Computed values

compound & space group & system & method & remark & result \\
\hline
Ba2TiSnO6 & P4/mmm & +2.4% biaxial strain in the (001) plane & rigid-ion Morse (force field) & - & strain-induced change in total energy 11.67 meV atom⁻¹; average in-plane stress (σ_xx + σ_yy)/2 (tensile > 0) 5.570 GPa \\
Mg5Zn3O8 & R3m & +0.5% biaxial strain in the (0001) plane & PBE & - & strain-induced change in total energy 0.448 meV atom⁻¹; average in-plane stress (σ_xx + σ_yy)/2 (tensile > 0) 1.747 GPa \\
HfTiO4 & Pc & +0.5% biaxial strain in the (001) plane & PBE & - & strain-induced change in total energy 0.440 meV atom⁻¹; average in-plane stress (σ_xx + σ_yy)/2 (tensile > 0) 1.515 GPa \\
epsilon-FeSi-type nickel monosilicide & - & -1.2% biaxial strain in the (001) plane & CHGNet 0.3.0 (machine-learned potential) & - & strain-induced change in total energy 0.917 meV atom⁻¹; average in-plane stress (σ_xx + σ_yy)/2 (tensile > 0) -0.523 GPa \\
In4GaAl3N8 (indium gallium aluminum nitride) & Cm, monoclinic & +1% biaxial strain in the (001) plane & PET-OMat-S (machine-learned potential) & - & strain-induced change in total energy 2.279 meV atom⁻¹; average in-plane stress (σ_xx + σ_yy)/2 (tensile > 0) 2.670 GPa \\
pyrite iridium ditelluride & - & -1.5% uniaxial strain along [111] & PET-MAD-S 1.6 (machine-learned potential) & - & strain-induced change in total energy 2.205 meV atom⁻¹; uniaxial stress (+ tensile, − compressive) -2.003 GPa \\
AlInPSb & Pmm2, orthorhombic & +0.75% biaxial strain in the (010) plane & PBE & - & strain-induced change in total energy 0.875 meV atom⁻¹; average in-plane stress (σ_xx + σ_yy)/2 (tensile > 0) 0.820 GPa \\
Zn7S4Se3 & R3m, rhombohedral & -0.75% biaxial strain in the (0001) plane & PBE & - & strain-induced change in total energy 1.009 meV atom⁻¹; average in-plane stress (σ_xx + σ_yy)/2 (tensile > 0) -0.985 GPa \\
Ba2TiPbO6 (barium titanium lead oxide) & Amm2, orthorhombic & +6.75% shear strain between [001] and [010] & PBEsol & - & strain-induced change in total energy 10.96 meV atom⁻¹; σ_shear 3.203 GPa \\
KCo2Hg9 intermetallic & P6/mmm, hexagonal & -2% uniaxial strain along [1-100] & PET-OMat-S (machine-learned potential) & - & strain-induced change in total energy 0.828 meV atom⁻¹; uniaxial stress (+ tensile, − compressive) -0.497 GPa \\
ordered Sn0.5Si0.125Ge0.375 & P3m1, trigonal & +3% biaxial strain in the (0001) plane & PBE & doubtful & strain-induced change in total energy 16.80 meV atom⁻¹ \\
B11 ZrAg & P4/nmm & -1.5% biaxial strain in the (100) plane & EAM (force field) & - & strain-induced change in total energy 0.732 meV atom⁻¹; average in-plane stress (σ_xx + σ_yy)/2 (tensile > 0) -0.337 GPa \\
GaIn3AsSb3 & Cm, monoclinic & -1.5% uniaxial strain along [100] & PET-OMat-S (machine-learned potential) & - & strain-induced change in total energy 1.643 meV atom⁻¹; uniaxial stress (+ tensile, − compressive) -1.044 GPa \\
cubic perovskite lanthanum aluminate & - & -0.8% biaxial strain in the (001) plane & r²SCAN+D4 & - & strain-induced change in total energy 1.997 meV atom⁻¹; average in-plane stress (σ_xx + σ_yy)/2 (tensile > 0) -3.461 GPa \\
Cs2PbSnI6 (cesium lead tin iodide) & Pmc21, orthorhombic & +0.75% biaxial strain in the (001) plane & PET-OMAD-S+D3(BJ) (machine-learned potential) & - & strain-induced change in total energy 0.309 meV atom⁻¹; average in-plane stress (σ_xx + σ_yy)/2 (tensile > 0) 0.167 GPa \\
WMoN2 & P3m1 & +2.4% biaxial strain in the (0001) plane & PET-MAD-S 1.6 (machine-learned potential) & - & strain-induced change in total energy 9.897 meV atom⁻¹; average in-plane stress (σ_xx + σ_yy)/2 (tensile > 0) 5.748 GPa \\
ZnSiO3 & R32 & +2% biaxial strain in the (0001) plane & SevenNet-l3i5 (machine-learned potential) & - & strain-induced change in total energy 10.08 meV atom⁻¹; average in-plane stress (σ_xx + σ_yy)/2 (tensile > 0) 8.554 GPa \\
SnSi5Ge6 & Cm, monoclinic & -1.2% uniaxial strain along [100] & PET-OMAD-S (machine-learned potential) & - & strain-induced change in total energy 1.292 meV atom⁻¹; uniaxial stress (+ tensile, − compressive) -1.494 GPa \\
ordered Ge0.25Si0.75 & Cmcm, orthorhombic & +4.5% uniaxial strain along [001] & PBEsol & - & strain-induced change in total energy 18.23 meV atom⁻¹; uniaxial stress (+ tensile, − compressive) 6.048 GPa \\
magnesium tin nitride (MgSnN2) & P3m1, trigonal & -1.6% biaxial strain in the (11-20) plane & PBE & - & strain-induced change in total energy 4.991 meV atom⁻¹; average in-plane stress (σ_xx + σ_yy)/2 (tensile > 0) -3.356 GPa \\
GaIn2AsSb2 & Imm2, orthorhombic & +2.25% uniaxial strain along [010], other dimensions held & PET-OMAD-S+D3(BJ) (machine-learned potential) & - & strain-induced change in total energy 4.023 meV atom⁻¹; uniaxial stress (+ tensile, − compressive) 1.924 GPa \\
Li3NbS4 (lithium niobium sulfide) & P-43m, cubic & +1.5% biaxial strain in the (001) plane & PET-OMat-S (machine-learned potential) & - & strain-induced change in total energy 1.212 meV atom⁻¹; average in-plane stress (σ_xx + σ_yy)/2 (tensile > 0) 0.441 GPa \\
ZrTiO4 & P21/m & +1.5% biaxial strain in the (100) plane, other dimensions held & PBE & - & strain-induced change in total energy 5.185 meV atom⁻¹; average in-plane stress (σ_xx + σ_yy)/2 (tensile > 0) 4.931 GPa \\
Ga2AlN3 (gallium aluminum nitride) & Cm, monoclinic & -3% biaxial strain in the (100) plane & PET-OMAD-S (machine-learned potential) & - & strain-induced change in total energy 22.06 meV atom⁻¹; average in-plane stress (σ_xx + σ_yy)/2 (tensile > 0) -10.93 GPa \\
ordered Cd0.75Zn0.25Te & Cm, monoclinic & +3% biaxial strain in the (001) plane, other dimensions held & r2SCAN & doubtful & strain-induced change in total energy 15.52 meV atom⁻¹ \\
MnFe2Ni3 & P2/m & +3% biaxial strain in the (001) plane, other dimensions held & MACE-MPA-0 (machine-learned potential) & - & strain-induced change in total energy 23.89 meV atom⁻¹; average in-plane stress (σ_xx + σ_yy)/2 (tensile > 0) 10.19 GPa \\
NaLiCu2Se2 (sodium lithium copper selenide) & Immm, orthorhombic & +2% biaxial strain in the (001) plane, other dimensions held & PBEsol & - & strain-induced change in total energy 2.736 meV atom⁻¹; average in-plane stress (σ_xx + σ_yy)/2 (tensile > 0) 0.846 GPa \\
ordered Mg0.5Zn0.5O & P-4m2, tetragonal & +1.8% shear strain between [100] and [001] & AM05 & - & strain-induced change in total energy 0.842 meV atom⁻¹; σ_shear 1.264 GPa \\
ordered InSb0.6As0.4 & I-4m2, tetragonal & -2.25% biaxial strain in the (001) plane & vdW-DF2 & doubtful & strain-induced change in total energy 5.465 meV atom⁻¹ \\
CsKMoF6 & F-43m & +2.4% uniaxial strain along [111], other dimensions held & PET-OMat-S (machine-learned potential) & - & strain-induced change in total energy -0.774 meV atom⁻¹; uniaxial stress (+ tensile, − compressive) -0.138 GPa \\
Pb6SnS7 (lead tin sulfide) & R-3, rhombohedral & -2% uniaxial strain along [11-20] & PET-OMAD-S (machine-learned potential) & - & strain-induced change in total energy 1.322 meV atom⁻¹; uniaxial stress (+ tensile, − compressive) -0.829 GPa \\
HfSSe & - & 2D slab, +2.4% biaxial strain in its plane & PW91 & - & strain-induced change in total energy 11.81 meV atom⁻¹; mean in-plane stress (σ_xx + σ_yy)/2 (negative in compression) 1.949 N/m \\